Z-phase TaCrN (P4/nmm), -1.5% biaxial strain in the (001) plane / r²SCAN / density of states within about 0.2 eV of the Fermi level: 0.324 states/eV per atom / energy relative to the unstrained cell: 13.32 meV/atom / mean in-plane stress, positive in tension: -13.20 GPa
V4PtZn (P4/mmm) / BEEF-vdW / density of states within about 0.2 eV of the Fermi level: 1.101 states/eV per atom
Ag2Cu3Zn (P4/mmm) / optB88-vdW / density of states within about 0.2 eV of the Fermi level: 0.299 states/eV per atom
VO2 (Fm-3m), on the lattice of CrO2 / r²SCAN / density of states within about 0.2 eV of the Fermi level: 0.602 states/eV per atom / mean Fermi velocity: 1.526 10⁵ m/s / spin polarisation near the Fermi level: 100 % / largest spin moment on one atom: 1.042 μB
Cu2Sn3 (P-3m1) / r²SCAN / density of states within about 0.2 eV of the Fermi level: 0.381 states/eV per atom / Drude plasma energy (mean over directions): 8.712 eV / Drude plasma energy (in the basal plane): 8.031 eV / Drude plasma energy (along c): 9.934 eV / resistivity times mean free path, ρλ (mean over directions): 8.272 10⁻¹⁶ Ω m² / resistivity times mean free path, ρλ (in the basal plane): 9.575 10⁻¹⁶ Ω m²
YScSi (I4/mmm) / PBEsol+U / density of states within about 0.2 eV of the Fermi level: 1.300 states/eV per atom
Pt3In2Te2 (R-3m) / LDA / density of states within about 0.2 eV of the Fermi level: 0.403 states/eV per atom
MgPd2As (Fm-3m) / GGA-PBEsol / density of states within about 0.2 eV of the Fermi level: 0.385 states/eV per atom / mean Fermi velocity: 5.739 10⁵ m/s / shear modulus (Hill average): 28.72 GPa / Young's modulus (Hill average): 80.20 GPa / elastic constant C11: 146.2 GPa / elastic constant C12: 120.2 GPa
ordered Zr0.25Hf0.75N (I4/mmm), on the lattice of ZrTi3N4 / HSE / density of states within about 0.2 eV of the Fermi level: 0.227 states/eV per atom
W2GaC (R3m) / GGA-PBEsol / density of states within about 0.2 eV of the Fermi level: 0.614 states/eV per atom / mean Fermi velocity: 4.529 10⁵ m/s / shear modulus (Hill average): 87.91 GPa / Young's modulus (Hill average): 231.9 GPa / elastic constant C11: 295.1 GPa / elastic constant C12: 108.5 GPa
Co2PdSi2 (P4/mbm) / HSE / density of states within about 0.2 eV of the Fermi level: 0.358 states/eV per atom
Hf2PtAl3 (Cmmm) / GGA-PBEsol / density of states within about 0.2 eV of the Fermi level: 0.527 states/eV per atom / shear modulus (Hill average): 76.20 GPa / Young's modulus (Hill average): 193.3 GPa / Poisson's ratio (Hill average): 0.268 / longitudinal speed of sound in a polycrystal: 4.821 km/s / transverse speed of sound in a polycrystal: 2.714 km/s
Ca3InN (Pm-3m) / r²SCAN / density of states within about 0.2 eV of the Fermi level: 0.601 states/eV per atom / Drude plasma energy (mean over directions): 3.794 eV / resistivity times mean free path, ρλ (mean over directions): 16.89 10⁻¹⁶ Ω m²
Sn5C (P3m1) / HSE / density of states within about 0.2 eV of the Fermi level: 0.161 states/eV per atom
α-iron disilicide, +2% uniaxial strain along [001], other dimensions held / HSE / density of states within about 0.2 eV of the Fermi level: 0.302 states/eV per atom / mean Fermi velocity: 3.024 10⁵ m/s / energy relative to the unstrained cell: 7.432 meV/atom / uniaxial stress, positive in tension: 9.888 GPa
BeCdSi2Bi4 (I-4) / SG4 / density of states within about 0.2 eV of the Fermi level: 0.056 states/eV per atom